First-principles data

| formula | system | theory | remark | result |
|---|---|---|---|---|
| La_Hf in the TiN(001)/m-HfO2(010)/TiN(001) stack with 7.5 excess O per nm² | distance to the outermost electrode plane 3.0 Å, interface 1, in HfO2 (monoclinic), coordination 7 O, sheet density 9.4×10¹³ cm⁻² | LAK | one site in one model; includes another atom's leaving its site | Bader electrons gained by the electrode from the defect -0.65; lanthanum Bader charge 2.19 e |
| O_i in a stack of amorphous Al2O3 between Mo(110) electrodes at 6.2 excess O per square nanometre | 3.5 Å from the outermost electrode plane at interface 1, in a-Al2O3, 8.9×10¹³ cm⁻² | r2SCAN | one site in one model; the defect moves or rebonds away from this site | Bader electrons gained by the electrode from the defect -1.00; oxygen Bader charge -1.72 e; nearest-neighbor distance of the O atom, to Al 1.75 angstrom |
| Si_Zr defect in a TiN(111)/orthorhombic Hf0.5Zr0.5O2/TiN(111) capacitor | 2.1 Å from the electrode's outermost atomic layer at interface 1, bonded to 6 O, 6.3×10¹³ cm⁻² | PBEsol | one site in one model; the defect moves or rebonds away from this site; includes another atom's leaving its site | Bader electrons gained by the electrode from the defect -0.22; silicon Bader charge -0.31 e |